First-principles data

Calculations on BaTa2Se5S [Cm] with vdW-DF3-opt1 (remark: doubtful: it includes the strain energy of another functional's geometry) yield an energy relative to the composition-weighted average of BaTa2S6 and BaTa2Se6 in their C2/m forms of 3.999 meV per atom.

Calculations on Ta2BaSe3S3 [Cm] with HSE06 (remark: doubtful: the cell and its end members may not have kept one structure) yield an energy relative to the composition-weighted average of BaTa2S6 and BaTa2Se6 in their C2/m forms of -5.888 meV per atom.

With PET-MAD-S 1.6 (machine-learned potential), we obtain for Ta2BaSe2S4 [Cm] (remark: doubtful: the cell and its end members may not have kept one structure) an energy relative to the composition-weighted average of BaTa2S6 and BaTa2Se6 in their C2/m forms of -5.401 meV per atom.